DFT results

DFT (PBEsol) predicts that cubic intermetallic W₃Ni in Pm3̄m, #221 has a volumetric mass density of 17.56 g/cm^3, an average distance from each atom to its closest neighbor of 2.732 angstrom, an a of 3.864 angstrom and an average W-site bond length (12 nearest neighbors) of 2.732 angstrom.